Calculated properties

Compound  Case  Method  Remark  C_Q(¹⁷O) [MHz]
low-density amorphous structure of InGaZnO$_{4}$ at 5.53 grams per cubic centimetre  O atom (bonded to 1 In and 2 Ga at 1.85 to 2.16 Å), defect-free, quenched sample 2  LAK on r²SCAN geometries  such values missed their lab check; a learned potential made the glass  3.80